First-principles data

Q: What does vdW-DF-C09 give for a substitutional Al impurity at the Si site (Al(Si)) in CoZrSi (Pnma, No. 62) (site fraction 1/8) (remark: doubtful: it includes the strain energy of another functional's geometry)?
A: The energy of substitution is 1.42 eV.

Task: estimate the HSE06 result for neutral antisite Ti on the Te sublattice (Ti(Te)) (next to 2 Ni and 2 Ti) in Ni₂TiTe₃ (P2₁/m, No. 11) (24-atom supercell, elemental reference states) (remark: doubtful: it includes the strain energy of another functional's geometry).
Answer: defect formation enthalpy ΔHf 2.61 eV